{"formula": "La2Ni4Ge3Sb", "sg": "P-4m2", "xc": "DFT (r2SCAN)", "real part of the dielectric function at 633 nm": 0.19, "imaginary part of the dielectric function at 633 nm": 15}
{"formula": "Mg3Ag7In2", "sg": "I4/mmm", "xc": "DFT (r2SCAN)", "real part of the dielectric function at 633 nm": -1.8, "imaginary part of the dielectric function at 633 nm": 16}